Computed values

Task: estimate the DFT (r2SCAN) result for the Mössbauer hyperfine parameters of 193Ir in monoclinic Ca2IrSi2 (calcium iridium silicide) (C2/m).
Answer: Ir quadrupole splitting -1.93 mm/s, EFG tensor eigenvalue V_zz for Ir -12.2 ×10²¹ V/m² and η_Q(Ir) 0.42

Q: What does DFT (r2SCAN) give for rhombohedral Al4 As4 Cd1 Se1 (R3m)?
A: The Cd c-axis RMS displacement at 298 K is 0.112 Å, the Cd RMS displacement ⊥ c at 298 K is 0.139 Å, the Al c-axis RMS displacement at 298 K is 0.095 Å, the Al RMS displacement ⊥ c at 298 K is 0.095 Å, the As c-axis RMS displacement at 298 K is 0.091 Å and the As RMS displacement ⊥ c at 298 K is 0.090 Å.

Q: What does DFT (r2SCAN) give for monoclinic La-Ru-Ir compound La8Ru3Ir2 (C2/m)?
A: The EFG tensor eigenvalue V_zz for Ir is -18.1 ×10²¹ V/m², the η_Q(Ir) is 0.48, the magnitude of e²qQ/h at the Ir site is 357 MHz and the highest Ir NQR frequency is 185 MHz.

Q: What does r²SCAN with HSE06 band edges give for Nb on Ti's site in karrooite (MgTi2O5) (Cmcm) (in the growth that favours it most) (remark: further charges may be stable)?
A: The defect formation energy at mid-gap is -1.39 eV.

Q: What does DFT (r2SCAN) give for orthorhombic Sc-Pt-Ga compound Sc11Pt4Ga9 (Cmmm)?
A: The EFG tensor eigenvalue V_zz for Pt is 31.2 ×10²¹ V/m² and the η_Q(Pt) is 0.69.

Task: estimate the r²SCAN+SOC result for Y3Fe7Cu2 (R-3m).
Answer: MAE density 0.0041 MJ/m³ and magnetocrystalline anisotropy (MCA) 0.0007 meV per magnetic atom

Task: estimate the r²SCAN+SOC result for conduction-band electrons in rhombohedral Sr2Ti7O16 (strontium titanium oxide) (R-3) (remark: The electrons are so heavy that they may hop rather than move in bands, which the calculation assumes).
Answer: (S²σ/τ)_max at T = 600 K 26 ×10¹⁰ W/(m K² s) and (S²σ/τ)_max at T = 900 K 27 ×10¹⁰ W/(m K² s)

Q: What does DFT (r2SCAN) give for tetragonal MgIr4Zn2Ge (magnesium iridium zinc germanide) (P4/mmm)?
A: The EFG tensor eigenvalue V_zz for Ir is -4.47 ×10²¹ V/m² and the η_Q(Ir) is 0.86.

Q: What does DFT (r2SCAN) give for neutral V_C in wurtzite silicon carbide (C-rich)?
A: The net moment change is 0.0 μ_B.

Task: estimate the r²SCAN+SOC result for mobile holes (h⁺) in monoclinic Al2 Ga1 O12 P3 (C2) (remark: The holes are so heavy that they may hop rather than move in bands, which the calculation assumes).
Answer: (S²σ/τ)_max at T = 300 K 9.8 ×10¹⁰ W/(m K² s), (S²σ/τ)_max at T = 600 K 10 ×10¹⁰ W/(m K² s) and (S²σ/τ)_max at T = 900 K 10 ×10¹⁰ W/(m K² s)

Q: What does r²SCAN+rVV10 give for trigonal S2 Se1 Te1 W2 (P3m1)?
A: The electronic density of states N(E_F) with SO coupling is 0.06 per eV per atom.

Q: What does DFT (r2SCAN) give for monoclinic Gd2W4O15 (gadolinium tungsten oxide) (P21/c) (at 300 K)?
A: The % of heat-carrying phonon scattering from 4ph processes is 8 and the percent of lattice heat conduction due to interband phonon tunneling is 25.